Relaxed structures from a DFT study of Si on Se's site in free-standing monolayer 1T-SnSe2

They can include metastable forms and reference structures, such as a clean host or a free molecule. Learned potentials proposed many of the starting structures, and made any amorphous part.

A slab (Se71SiSn36, charge -2, net moment 2 μB), relaxed in r2SCAN+rVV10:
108
Lattice="22.8928 0 0 -11.4464 19.8258 0 0 0 19" pbc="T T F"
Se 1.99 1.054 7.874
Se 5.743 1.094 7.936
Se 9.541 1.102 7.913
Se 13.354 1.092 7.914
Se 17.151 1.102 7.945
Se 20.901 1.062 7.889
Se 7.63 4.413 7.942
Se 11.434 4.418 7.925
Se 15.282 4.413 7.946
Se -0.008 4.494 7.889
Se -1.919 7.724 7.942
Se 1.921 7.715 7.937
Se 5.719 7.7 7.945
Se 9.538 7.695 7.934
Se 13.358 7.709 7.939
Se 17.173 7.689 7.947
Se -3.81 11.02 7.915
Se -0.007 11.018 7.904
Se 3.83 11.019 7.914
Se 7.623 11.022 7.929
Se 11.459 11.026 7.939
Se 15.245 11.021 7.93
Se -5.724 14.315 7.918
Se -1.91 14.303 7.891
Se 1.91 14.317 7.895
Se 5.728 14.305 7.917
Se -7.617 17.608 7.94
Se -3.824 17.627 7.903
Se 0.012 17.631 7.891
Se 3.809 17.627 7.907
Se 7.633 17.608 7.943
Se 3.797 4.406 7.979
Se 19.075 4.406 7.988
Se 9.546 14.329 7.953
Se 13.346 14.317 7.951
Se 11.437 17.639 7.985
Sn 3.804 0.006 9.511
Sn 11.446 -0.001 9.478
Sn 19.088 0.005 9.519
Sn 1.92 3.305 9.508
Sn 5.734 3.286 9.545
Sn 9.542 3.299 9.501
Sn 13.35 3.3 9.503
Sn 20.971 3.311 9.523
Sn 0.001 6.596 9.515
Sn 3.805 6.622 9.545
Sn 7.628 6.607 9.521
Sn 11.446 6.609 9.51
Sn 15.265 6.607 9.525
Sn -5.722 9.918 9.506
Sn -1.907 9.915 9.497
Sn 1.907 9.915 9.495
Sn 5.722 9.917 9.504
Sn 9.54 9.912 9.513
Sn 13.353 9.913 9.514
Sn -7.625 13.218 9.508
Sn -3.815 13.217 9.481
Sn 0 13.216 9.466
Sn 3.816 13.217 9.482
Sn 7.627 13.217 9.509
Sn 11.446 13.222 9.529
Sn -5.72 16.523 9.498
Sn -1.907 16.521 9.465
Sn 1.908 16.521 9.467
Sn 5.72 16.521 9.5
Sn -11.442 19.817 9.507
Sn -3.814 19.822 9.495
Sn 3.814 19.823 9.5
Sn 17.158 3.288 9.551
Sn -3.807 6.625 9.55
Sn -9.518 16.522 9.553
Sn 9.521 16.525 9.554
Si 0.01 2.198 10.9
Se 0.011 15.412 11.043
Se 3.884 2.174 11.118
Se 7.681 2.193 11.092
Se 11.438 2.189 11.073
Se 15.228 2.192 11.097
Se 19 2.177 11.125
Se 5.731 5.521 11.105
Se 9.546 5.505 11.084
Se 13.345 5.516 11.088
Se 17.159 5.514 11.111
Se -1.922 5.587 11.123
Se 1.921 5.584 11.12
Se -3.822 8.844 11.096
Se -0.008 8.83 11.073
Se 3.84 8.84 11.091
Se 7.621 8.812 11.089
Se 11.458 8.803 11.091
Se 15.25 8.813 11.091
Se -5.714 12.129 11.077
Se -1.904 12.128 11.056
Se 1.903 12.139 11.058
Se 5.718 12.117 11.076
Se 9.531 12.122 11.093
Se 13.36 12.11 11.091
Se -7.596 15.382 11.098
Se -3.811 15.41 11.059
Se 3.791 15.411 11.061
Se 7.617 15.384 11.098
Se 11.438 15.407 11.114
Se -9.478 18.683 11.122
Se -5.705 18.716 11.071
Se -1.898 18.727 11.056
Se 1.897 18.715 11.056
Se 5.701 18.722 11.078
Se 9.478 18.678 11.126

A slab (Se71SiSn36, charge -2), relaxed in HSE06:
108
Lattice="22.9362 0 0 -11.4681 19.8634 0 0 0 19" pbc="T T F"
Se 2.044 1.024 7.829
Se 20.893 1.024 7.829
Se 0 4.562 7.821
Se 5.772 1.101 8.018
Se 9.564 1.102 8.021
Se 13.372 1.102 8.021
Se 17.163 1.102 8.016
Se 11.468 4.411 8.037
Se 5.722 7.705 8.044
Se 9.551 7.72 8.041
Se 13.385 7.72 8.041
Se 17.214 7.705 8.046
Se -1.932 7.758 8
Se 1.93 7.759 7.998
Se -3.828 11.044 8.007
Se 3.829 11.044 8.006
Se 7.647 11.037 8.031
Se 11.468 11.044 8.042
Se 15.29 11.037 8.033
Se 0 11.053 7.983
Se -5.732 14.341 8.017
Se -1.914 14.349 7.992
Se 1.914 14.348 7.992
Se 5.732 14.341 8.015
Se -7.627 17.623 8.021
Se 7.627 17.621 8.018
Se -3.812 17.65 8.001
Se 0 17.659 7.999
Se 3.812 17.65 8
Se 3.782 4.387 8.074
Se 7.622 4.409 8.052
Se 15.313 4.41 8.052
Se 19.155 4.387 8.076
Se 9.568 14.368 8.055
Se 13.37 14.368 8.056
Se 11.469 17.702 8.087
Sn 0.001 0.125 9.477
Sn -1.803 3.249 9.478
Sn 1.803 3.249 9.473
Sn 0 6.585 9.534
Sn 0 13.239 9.542
Sn 3.79 0.019 9.556
Sn 11.468 0.002 9.575
Sn 19.147 0.018 9.551
Sn 5.699 3.276 9.632
Sn 9.547 3.302 9.594
Sn 13.388 3.302 9.594
Sn 17.236 3.276 9.631
Sn -3.775 6.61 9.622
Sn 3.774 6.61 9.619
Sn 7.623 6.609 9.607
Sn 11.468 6.619 9.596
Sn 15.312 6.609 9.608
Sn -5.723 9.928 9.584
Sn -1.904 9.925 9.56
Sn 1.905 9.926 9.559
Sn 5.723 9.928 9.583
Sn 9.555 9.932 9.594
Sn 13.381 9.932 9.594
Sn -3.824 13.241 9.564
Sn 3.824 13.241 9.563
Sn -7.643 13.253 9.593
Sn 7.643 13.253 9.59
Sn 11.468 13.266 9.613
Sn -9.543 16.598 9.64
Sn -5.737 16.561 9.58
Sn -1.915 16.555 9.553
Sn 1.915 16.555 9.552
Sn 5.737 16.561 9.577
Sn 9.543 16.598 9.638
Sn -3.833 19.861 9.58
Sn 3.833 19.861 9.578
Si 0.002 2.206 11.145
Se 11.468 2.204 11.148
Se 0 8.846 11.101
Se -3.836 8.857 11.145
Se 3.836 8.857 11.143
Se -5.729 12.139 11.14
Se -1.908 12.147 11.113
Se 1.909 12.147 11.113
Se 5.729 12.139 11.138
Se -3.812 15.441 11.124
Se 0 15.446 11.108
Se 3.812 15.442 11.123
Se -5.72 18.75 11.123
Se -1.903 18.752 11.127
Se 1.904 18.752 11.127
Se 5.722 18.751 11.12
Se 3.885 2.146 11.165
Se 19.051 2.146 11.163
Se 7.676 2.208 11.159
Se 15.26 2.207 11.158
Se 5.726 5.518 11.167
Se 9.56 5.519 11.155
Se 13.375 5.519 11.155
Se 17.209 5.518 11.168
Se -1.886 5.607 11.153
Se 1.887 5.607 11.151
Se 7.646 8.833 11.15
Se 11.468 8.828 11.155
Se 15.29 8.833 11.151
Se 9.553 12.132 11.155
Se 13.383 12.132 11.156
Se -7.628 15.419 11.162
Se 7.628 15.419 11.159
Se 11.468 15.451 11.179
Se -9.472 18.737 11.169
Se 9.471 18.738 11.167

A slab (Se71SiSn36), relaxed in r2SCAN+rVV10:
108
Lattice="22.8928 0 0 -11.4464 19.8258 0 0 0 19" pbc="T T F"
Se 2.12 0.873 7.728
Se -0.11 4.517 7.659
Se 18.857 4.527 7.759
Se 20.911 1.118 7.878
Se 3.963 4.481 7.91
Se 17.139 1.078 8.002
Se 15.183 4.413 8.012
Se -1.909 7.735 7.972
Se 1.933 7.727 8.029
Se 17.115 7.773 7.993
Se 5.761 1.071 8.13
Se 9.546 1.09 8.128
Se 13.328 1.097 8.084
Se 7.642 4.392 8.094
Se 11.42 4.403 8.093
Se 5.745 7.729 8.061
Se 9.541 7.723 8.079
Se 13.328 7.732 8.06
Se -3.814 11.021 8.076
Se 0.013 11.013 8.072
Se 3.82 11.02 8.075
Se 7.64 11.032 8.086
Se 11.443 11.038 8.099
Se 15.25 11.044 8.087
Se -5.703 14.316 8.122
Se -1.904 14.312 8.115
Se 1.907 14.311 8.096
Se 5.724 14.321 8.082
Se 13.346 14.349 8.134
Se 9.562 14.354 8.121
Se -7.599 17.562 8.116
Se -3.801 17.604 8.136
Se -0.003 17.615 8.112
Se 3.807 17.597 8.067
Se 7.645 17.597 8.056
Se 11.456 17.709 8.214
Sn 1.857 3.185 8.728
Sn 20.729 3.378 9.081
Sn 17.095 3.287 9.527
Sn 0.01 6.604 9.507
Sn 19.036 6.641 9.485
Sn 3.85 6.608 9.613
Sn 15.24 6.619 9.595
Sn -1.905 9.912 9.623
Sn 1.916 9.92 9.647
Sn 17.16 9.923 9.638
Sn 5.733 16.533 9.648
Sn -7.632 19.779 9.646
Sn 3.809 19.815 9.627
Sn 7.648 19.819 9.575
Sn 5.746 3.295 9.664
Sn 9.54 3.296 9.697
Sn 13.33 3.301 9.654
Sn 7.652 6.618 9.651
Sn 11.444 6.615 9.66
Sn 5.732 9.927 9.653
Sn 9.543 9.93 9.667
Sn 13.346 9.928 9.661
Sn -7.628 13.222 9.692
Sn -3.813 13.212 9.688
Sn 0.004 13.213 9.676
Sn 3.825 13.224 9.664
Sn 7.64 13.234 9.668
Sn 11.448 13.241 9.705
Sn -9.53 16.532 9.734
Sn -5.712 16.511 9.719
Sn -1.902 16.514 9.702
Sn 1.913 16.517 9.671
Sn 9.551 16.556 9.716
Sn -3.797 19.812 9.726
Sn 0.003 19.816 9.692
Sn 0.037 0.083 9.834
Se -1.84 5.28 10.92
Se 19.155 2.294 11.004
Se 17.205 5.491 11.095
Se 15.285 2.228 11.195
Se 5.732 5.519 11.2
Se 9.546 5.519 11.247
Se 13.376 5.513 11.214
Se -3.794 8.73 11.167
Se -0.014 8.738 11.17
Se 3.811 8.801 11.209
Se 7.632 8.815 11.232
Se 11.45 8.812 11.237
Se 15.272 8.792 11.206
Se -1.901 12.076 11.242
Se 1.911 12.097 11.241
Se 5.718 12.109 11.24
Se 3.826 15.425 11.239
Se 7.62 15.42 11.243
Se 1.922 18.727 11.243
Se 5.729 18.765 11.188
Se 3.866 2.235 11.338
Se 7.644 2.224 11.286
Se 11.463 2.206 11.264
Si 1.655 3.177 11.3
Se 1.931 5.579 11.262
Se -5.702 12.068 11.256
Se 9.536 12.113 11.258
Se 13.355 12.099 11.263
Se -7.615 15.381 11.288
Se -3.801 15.402 11.286
Se 0.014 15.408 11.262
Se 11.448 15.428 11.301
Se -9.362 18.656 11.341
Se -5.72 18.74 11.277
Se -1.881 18.715 11.288
Se 9.387 18.715 11.292

A slab (Se71SiSn36), relaxed in HSE06:
108
Lattice="22.9362 0 0 -11.4681 19.8634 0 0 0 19" pbc="T T F"
Se -0.104 4.512 7.643
Se 2.152 0.861 7.728
Se 18.877 4.546 7.737
Se 20.938 1.118 7.888
Se 3.97 4.484 7.891
Se 17.164 1.078 7.993
Se 15.21 4.426 7.995
Se -1.92 7.742 7.956
Se 1.93 7.734 8.003
Se 5.753 7.746 8.032
Se 17.14 7.794 7.983
Se 3.826 11.042 8.048
Se 5.775 1.063 8.13
Se 9.56 1.087 8.106
Se 13.351 1.097 8.06
Se 7.655 4.4 8.069
Se 11.441 4.415 8.068
Se 9.56 7.745 8.059
Se 13.351 7.755 8.05
Se -3.826 11.04 8.071
Se 0.008 11.031 8.053
Se 7.659 11.063 8.073
Se 11.467 11.074 8.106
Se 15.275 11.074 8.096
Se -5.719 14.338 8.133
Se -1.912 14.333 8.104
Se 1.908 14.334 8.075
Se 5.739 14.351 8.072
Se 9.586 14.395 8.143
Se -7.616 17.586 8.136
Se -3.812 17.631 8.132
Se -0.006 17.642 8.091
Se 3.815 17.629 8.051
Se 7.666 17.632 8.067
Se 13.37 14.386 8.166
Se 11.483 17.763 8.275
Sn 1.868 3.178 8.706
Sn 20.747 3.388 9.041
Sn 17.115 3.29 9.501
Sn 0.01 6.603 9.469
Sn 19.065 6.656 9.454
Sn 5.761 3.3 9.633
Sn 13.35 3.308 9.617
Sn 3.858 6.619 9.57
Sn 7.665 6.631 9.608
Sn 11.462 6.63 9.625
Sn 15.263 6.634 9.569
Sn -1.908 9.925 9.594
Sn 1.919 9.935 9.606
Sn 5.741 9.947 9.612
Sn 17.189 9.943 9.623
Sn 9.56 9.953 9.643
Sn 13.368 9.951 9.65
Sn 0.004 13.235 9.643
Sn 3.831 13.247 9.628
Sn 1.916 16.547 9.635
Sn 5.742 16.566 9.629
Sn -7.647 19.815 9.641
Sn 3.81 19.852 9.592
Sn 7.66 19.861 9.566
Sn 9.557 3.303 9.656
Sn -7.642 13.248 9.697
Sn -3.819 13.233 9.673
Sn 7.652 13.263 9.651
Sn 11.468 13.272 9.714
Sn -5.721 16.54 9.717
Sn -1.904 16.542 9.675
Sn 9.568 16.597 9.736
Sn -3.8 19.847 9.701
Sn 0.001 19.852 9.652
Sn -9.546 16.568 9.763
Sn 0.042 0.104 9.911
Se -1.848 5.283 10.868
Se 19.165 2.309 10.968
Se 17.234 5.503 11.05
Se 15.296 2.231 11.149
Se 5.746 5.534 11.145
Se -3.799 8.741 11.128
Se -0.012 8.745 11.117
Se 7.667 2.23 11.237
Se 11.48 2.211 11.21
Se 9.561 5.531 11.191
Se 13.393 5.524 11.166
Se 1.952 5.598 11.212
Se 3.818 8.819 11.151
Se 7.64 8.829 11.179
Se 11.465 8.823 11.199
Se 15.298 8.804 11.175
Se -5.707 12.085 11.233
Se -1.898 12.092 11.202
Se 1.913 12.115 11.189
Se 5.723 12.128 11.192
Se 9.544 12.132 11.232
Se 0.016 15.433 11.215
Se 7.617 15.441 11.222
Se 3.825 15.45 11.194
Se -5.712 18.779 11.25
Se -1.878 18.751 11.243
Se 1.92 18.762 11.192
Se 5.72 18.804 11.15
Se 3.9 2.248 11.31
Si 1.69 3.197 11.278
Se 13.381 12.117 11.25
Se -7.613 15.399 11.284
Se -3.798 15.427 11.256
Se 11.466 15.453 11.308
Se 9.369 18.745 11.3
Se -9.342 18.684 11.357

A slab (Se71SiSn36, charge +2), relaxed in HSE06:
108
Lattice="22.9362 0 0 -11.4681 19.8634 0 0 0 19" pbc="T T F"
Se 11.433 17.161 7.115
Se 20.582 1.249 7.163
Se 7.477 17.568 7.511
Se 16.979 1.147 7.732
Se 9.516 14.116 7.674
Se 13.469 14.149 7.743
Sn 10.921 19.505 7.847
Se 1.42 1.206 7.92
Se 19.201 4.423 7.926
Se 11.485 10.915 7.911
Se 5.663 14.269 7.865
Se 3.676 17.647 7.881
Se 13.24 1.105 8.028
Se 15.274 4.418 7.975
Se 13.392 7.668 8.03
Se 17.253 7.685 8.044
Se 7.62 10.945 7.991
Se 15.352 10.963 8.011
Se 1.841 14.336 8.048
Se 11.428 4.388 8.128
Se -1.873 7.748 8.11
Se 9.546 7.663 8.108
Se 0 11.035 8.131
Se 3.808 11.002 8.099
Se -3.815 11.053 8.108
Se -5.741 14.416 8.131
Se -0.131 17.676 8.136
Se 0.228 4.526 8.171
Se 5.737 7.684 8.233
Se -1.965 14.389 8.155
Se 9.407 1.104 8.279
Se 7.596 4.376 8.342
Se 1.997 7.712 8.257
Se -3.959 17.753 8.335
Se 3.854 4.386 8.541
Se -7.78 17.983 8.461
Se 5.49 1.111 8.641
Sn 9.466 16.448 8.917
Sn 7.524 19.852 8.994
Sn 13.436 16.261 9.188
Sn 11.465 13.165 9.327
Sn 5.671 16.529 9.303
Sn -1.77 3.256 9.378
Sn 17.243 3.293 9.422
Sn 7.623 13.22 9.416
Sn 3.772 19.852 9.45
Sn 13.408 9.879 9.548
Sn 13.413 3.295 9.606
Sn -3.77 6.565 9.61
Sn 15.33 6.586 9.587
Sn -5.693 9.863 9.632
Sn 9.581 9.927 9.571
Sn 15.352 13.13 9.573
Sn 3.8 13.248 9.57
Sn 1.868 16.549 9.585
Sn 11.441 0.001 9.713
Sn -0.018 6.642 9.724
Sn 11.507 6.609 9.658
Sn -1.915 9.935 9.685
Sn 1.908 9.964 9.726
Sn 5.758 9.975 9.678
Sn -3.829 13.232 9.701
Sn -0.02 13.248 9.678
Sn 9.612 3.323 9.814
Sn 7.702 6.677 9.8
Sn -5.797 16.54 9.833
Sn -1.952 16.55 9.779
Sn 3.89 6.757 9.926
Sn 7.637 0.022 9.991
Si 0.578 1.64 10.045
Sn 5.853 3.435 10.124
Se 9.821 18.897 10.14
Sn 2.177 3.618 10.351
Sn 3.933 0.16 10.522
Se 11.432 15.651 10.666
Se 19.235 2.012 10.775
Se 7.76 15.563 10.774
Se 5.869 18.745 10.803
Se 13.325 12.174 11.024
Se 9.607 12.253 11.003
Se 15.401 2.155 11.051
Se 17.255 5.416 11.104
Se 5.798 12.253 11.125
Se -7.823 15.378 11.121
Se 3.89 15.492 11.051
Se 1.981 18.748 11.147
Se -1.882 5.332 11.162
Se 13.444 5.493 11.181
Se -3.809 8.757 11.216
Se 15.298 8.801 11.158
Se 11.504 8.866 11.155
Se -5.753 12.087 11.213
Se 1.929 12.194 11.228
Se 0.022 15.452 11.246
Se 11.571 2.197 11.276
Se 9.64 5.564 11.323
Se -0.02 8.842 11.279
Se 7.726 8.957 11.25
Se -1.919 12.138 11.257
Se -3.868 15.413 11.331
Se -9.991 19.751 11.302
Se 3.878 8.998 11.356
Se -1.868 18.733 11.391
Se 7.791 2.234 11.53
Se 5.845 5.726 11.513
Se 1.923 5.807 11.6
Se -5.704 18.638 11.679
Se 4.101 2.458 11.885

A slab (Se71SiSn36, charge +1, net moment 1 μB), relaxed in HSE06:
108
Lattice="22.9362 0 0 -11.4681 19.8634 0 0 0 19" pbc="T T F"
Se 2.01 0.93 7.517
Se 4.126 4.658 7.683
Se 20.759 0.981 7.903
Se 5.768 1.129 7.909
Se -7.625 17.555 7.909
Se 11.431 17.565 7.923
Se 9.553 1.121 8.045
Se 7.756 4.462 7.987
Se 5.716 14.319 8.039
Se 9.56 14.307 8.031
Se 13.394 14.285 8.025
Se -3.835 17.643 8.013
Se 7.564 17.563 8.005
Se 13.332 1.107 8.1
Se 17.108 1.082 8.119
Se 11.492 4.42 8.098
Se 9.607 7.74 8.079
Se 13.44 7.7 8.14
Se 1.91 7.845 8.133
Se 5.76 7.783 8.074
Se -0.006 11.046 8.15
Se 7.675 11.033 8.072
Se 11.507 11.005 8.083
Se 15.341 10.975 8.126
Se 3.844 11.073 8.077
Se -5.716 14.289 8.059
Se -1.93 14.333 8.086
Se 1.883 14.346 8.069
Se 3.765 17.644 8.057
Se -0.037 17.658 8.061
Se 15.275 4.402 8.161
Se 19.054 4.386 8.219
Se 17.295 7.661 8.224
Se -3.79 10.975 8.163
Se -1.773 7.661 8.302
Se 0.103 4.406 8.445
Sn 2.323 3.185 8.633
Sn -7.656 19.812 9.348
Sn 5.811 3.356 9.433
Sn 11.404 19.755 9.38
Sn 13.381 16.514 9.52
Sn 7.628 0 9.555
Sn 20.603 2.88 9.64
Sn 9.556 3.32 9.628
Sn 7.688 6.653 9.614
Sn -7.63 13.213 9.635
Sn 7.656 13.239 9.622
Sn 11.483 13.223 9.616
Sn 3.825 13.269 9.628
Sn -5.744 16.538 9.566
Sn 1.871 16.545 9.622
Sn 5.673 16.49 9.603
Sn 9.524 16.505 9.572
Sn -1.941 16.557 9.618
Sn 7.495 19.682 9.611
Sn -0.046 19.855 9.635
Sn 13.323 3.298 9.697
Sn 11.494 6.621 9.677
Sn 3.858 6.74 9.65
Sn -5.7 9.901 9.743
Sn 9.591 9.937 9.654
Sn 13.408 9.917 9.682
Sn 5.776 9.987 9.659
Sn 1.979 10.054 9.696
Sn -3.826 13.244 9.668
Sn -0.01 13.272 9.665
Sn 3.739 19.821 9.657
Sn 17.058 3.255 9.76
Sn -3.756 6.573 9.824
Sn 15.316 6.6 9.751
Sn -1.889 9.976 9.769
Sn 0.195 6.926 9.949
Se 3.525 2.344 10.74
Si -0.259 3.853 10.829
Se -9.51 18.785 10.989
Se 7.541 2.219 11.114
Se 5.756 5.471 11.093
Se -7.662 15.47 11.134
Se 11.478 15.472 11.125
Se 9.5 18.725 11.107
Se -5.823 18.829 11.054
Se 11.386 2.19 11.228
Se 9.55 5.516 11.203
Se 2.065 5.62 11.226
Se 7.674 8.83 11.206
Se 11.487 8.826 11.234
Se 3.9 8.92 11.239
Se -5.725 12.146 11.246
Se 9.579 12.148 11.195
Se 13.391 12.146 11.208
Se 1.945 12.225 11.241
Se 5.761 12.184 11.205
Se 3.793 15.443 11.195
Se 7.645 15.442 11.165
Se -3.866 15.493 11.186
Se -0.033 15.476 11.207
Se 5.646 18.65 11.206
Se 1.843 18.735 11.212
Se -1.977 18.771 11.173
Se 18.845 1.972 11.319
Se 15.167 2.152 11.282
Se 17.207 5.448 11.334
Se 13.37 5.502 11.273
Se -3.766 8.821 11.343
Se 15.311 8.816 11.288
Se -1.923 12.208 11.271
Se 0.086 9.08 11.399
Se -1.679 5.644 11.483

A slab (Se71SiSn36, charge +1, net moment 1 μB), relaxed in HSE06:
108
Lattice="22.9362 0 0 -11.4681 19.8634 0 0 0 19" pbc="T T F"
Se 20.563 1.255 7.175
Se 11.445 17.156 7.159
Se 7.493 17.581 7.556
Se 9.509 14.119 7.739
Se 16.969 1.15 7.756
Se 13.465 14.165 7.81
Se 1.406 1.177 7.922
Se 19.177 4.446 7.932
Se 5.67 14.262 7.919
Se 3.684 17.649 7.922
Sn 10.887 19.495 7.86
Se 13.25 1.1 8.04
Se 15.279 4.432 7.988
Se 11.494 10.939 7.957
Se 7.615 10.96 8.033
Se 15.339 10.988 8.047
Se 11.429 4.402 8.13
Se 9.55 7.675 8.126
Se 13.389 7.685 8.054
Se 17.248 7.697 8.064
Se -1.876 7.754 8.124
Se 3.816 11.014 8.132
Se -3.812 11.06 8.133
Se 1.846 14.336 8.084
Se 0.245 4.527 8.173
Se 5.732 7.692 8.239
Se -0.004 11.044 8.157
Se -5.747 14.412 8.157
Se -1.959 14.381 8.177
Se -0.111 17.674 8.15
Se 9.419 1.105 8.266
Se 7.612 4.392 8.319
Se 1.988 7.715 8.267
Se -3.953 17.747 8.33
Se -7.725 17.982 8.439
Se 3.84 4.39 8.513
Se 5.516 1.11 8.598
Sn 9.466 16.446 8.996
Sn 7.51 19.859 9.029
Sn 13.405 16.317 9.236
Sn -1.782 3.252 9.367
Sn 17.237 3.3 9.438
Sn 11.464 13.181 9.394
Sn 5.682 16.536 9.36
Sn 7.624 13.224 9.476
Sn 3.772 19.857 9.48
Sn 13.41 3.301 9.616
Sn -3.778 6.573 9.622
Sn 15.326 6.594 9.606
Sn 9.58 9.933 9.609
Sn 13.403 9.891 9.587
Sn 15.334 13.156 9.613
Sn 3.804 13.253 9.615
Sn 1.875 16.553 9.617
Sn 11.444 0.005 9.717
Sn -0.021 6.638 9.73
Sn 11.505 6.616 9.672
Sn -5.705 9.878 9.657
Sn -1.917 9.937 9.706
Sn 1.908 9.964 9.748
Sn 5.757 9.972 9.708
Sn -3.833 13.238 9.726
Sn -0.021 13.252 9.706
Sn 9.608 3.327 9.801
Sn 7.699 6.674 9.799
Sn -5.801 16.546 9.839
Sn -1.951 16.556 9.788
Sn 3.884 6.745 9.92
Sn 7.642 0.025 9.968
Si 0.56 1.596 10.053
Sn 5.844 3.42 10.084
Se 9.823 18.925 10.174
Sn 2.15 3.598 10.308
Sn 3.935 0.142 10.464
Se 11.396 15.616 10.746
Se 19.209 2.021 10.796
Se 7.751 15.552 10.849
Se 5.857 18.772 10.851
Se 15.395 2.165 11.069
Se 17.25 5.423 11.12
Se 9.601 12.249 11.057
Se 13.329 12.173 11.079
Se 3.874 15.492 11.099
Se -1.89 5.342 11.162
Se 13.435 5.503 11.195
Se -3.811 8.759 11.234
Se 15.289 8.799 11.187
Se 11.505 8.853 11.187
Se -5.76 12.107 11.242
Se 5.791 12.242 11.171
Se -7.826 15.408 11.152
Se 1.974 18.76 11.17
Se 11.554 2.203 11.277
Se 9.634 5.559 11.322
Se -0.027 8.835 11.295
Se 7.71 8.937 11.275
Se -1.921 12.14 11.281
Se 1.924 12.193 11.26
Se -3.875 15.419 11.345
Se 0.019 15.456 11.269
Se -9.983 19.708 11.282
Se 3.876 8.972 11.372
Se -1.872 18.752 11.39
Se 7.79 2.232 11.505
Se 5.837 5.704 11.494
Se 1.919 5.781 11.587
Se -5.691 18.655 11.657
Se 4.082 2.446 11.841

A slab (Se71SiSn36, charge +1, net moment 1 μB), relaxed in HSE06:
108
Lattice="22.9362 0 0 -11.4681 19.8634 0 0 0 19" pbc="T T F"
Se 20.408 1.125 7.469
Se 0.088 3.817 7.649
Se 4.137 4.53 7.642
Se 2.274 0.966 7.686
Se 5.943 1.085 7.923
Se 1.94 7.756 7.927
Se 5.808 7.795 7.949
Se 11.506 17.694 7.896
Se 7.794 4.44 7.974
Se 3.829 11.051 8.028
Se 7.677 11.08 8.038
Se 13.407 14.342 8.033
Se 9.57 14.385 8.012
Se -7.55 17.564 7.983
Se 7.562 17.632 7.989
Se 9.637 1.105 8.099
Se 11.51 4.441 8.136
Se 9.615 7.767 8.063
Se -0.031 11.007 8.089
Se 15.3 11.036 8.146
Se 11.492 11.06 8.083
Se -5.698 14.306 8.106
Se -1.901 14.322 8.125
Se 1.894 14.341 8.096
Se 5.716 14.35 8.053
Se -3.767 17.622 8.082
Se 0.008 17.654 8.138
Se 3.774 17.674 8.119
Se 13.355 1.121 8.185
Se 17.021 1.18 8.19
Se 15.255 4.449 8.231
Se -2.063 7.693 8.167
Se 17.175 7.722 8.248
Se 13.391 7.75 8.172
Se -3.829 10.999 8.167
Se 19.075 4.417 8.419
Si -0.972 2.119 8.696
Sn 2.332 3.3 8.932
Sn 5.884 3.317 9.435
Sn 3.871 6.66 9.41
Sn -11.239 19.791 9.395
Sn -7.47 19.834 9.418
Sn -9.509 16.552 9.533
Sn 9.534 16.603 9.523
Sn 7.55 19.844 9.507
Sn 0.026 6.658 9.599
Sn 7.679 6.661 9.558
Sn 1.934 9.929 9.57
Sn 5.755 9.959 9.578
Sn 9.564 9.975 9.63
Sn 3.822 13.235 9.631
Sn 7.648 13.276 9.603
Sn 11.467 13.287 9.605
Sn -5.679 16.523 9.632
Sn 5.7 16.539 9.623
Sn -3.741 19.856 9.612
Sn 9.592 3.327 9.655
Sn 11.46 6.66 9.701
Sn -1.908 9.917 9.706
Sn 13.365 9.973 9.708
Sn -3.803 13.223 9.704
Sn 0.011 13.218 9.669
Sn -7.635 13.259 9.667
Sn -1.885 16.529 9.684
Sn 1.904 16.529 9.685
Sn 0.004 19.859 9.721
Sn 13.322 3.326 9.764
Sn 15.24 6.664 9.81
Sn 17.179 9.963 9.759
Sn 3.757 19.847 9.752
Sn 17.021 3.333 9.86
Sn 19.031 6.689 9.878
Sn 20.572 3.477 10.339
Se 1.998 5.209 10.813
Se 3.807 2.245 10.87
Se 5.705 5.501 11.004
Se 9.593 18.909 10.954
Se 3.83 8.763 11.091
Se 7.68 15.495 11.147
Se 11.474 15.572 11.098
Se -5.714 18.783 11.135
Se -9.491 18.87 11.051
Se 7.62 2.234 11.152
Se 9.515 5.548 11.202
Se 0.068 8.793 11.193
Se 7.636 8.849 11.154
Se 11.433 8.884 11.246
Se 1.932 12.089 11.193
Se 5.75 12.136 11.173
Se 9.557 12.201 11.175
Se 13.357 12.219 11.222
Se -3.811 15.448 11.246
Se 3.834 15.426 11.219
Se -7.656 15.512 11.182
Se 5.759 18.733 11.201
Se 11.408 2.218 11.295
Se 13.312 5.55 11.324
Se 15.253 8.898 11.329
Se -1.879 12.113 11.263
Se -5.749 12.182 11.282
Se 0.01 15.419 11.253
Se 1.891 18.724 11.299
Se -1.92 18.75 11.25
Se 15.16 2.201 11.377
Se 17.125 5.541 11.423
Se -3.828 8.895 11.357
Se 18.827 2.019 11.455
Se -1.902 5.643 11.531
